V_Si near the interface of 4H-SiC with SiO2 on both polar c-plane faces, 5.8 Å into 4H-SiC from interface 1 (Si face, (0001), 4H-SiC/SiO2), site bonded to 4 C by HSE06 (remark: one site in one model; a metastable level; this method missed its lab check) => vertical level above valence band of 4H-SiC (charge -1 to -2) 2.74 eV, relaxation energy after the vertical transition (charge -1 to -2) 0.42 eV, vertical level above valence band of 4H-SiC (charge -2 to -1) 1.98 eV, relaxation energy after the vertical transition (charge -2 to -1) 0.35 eV, mass-weighted displacement ΔQ between the charge states (-1/-2) 1.0 amu^½ Å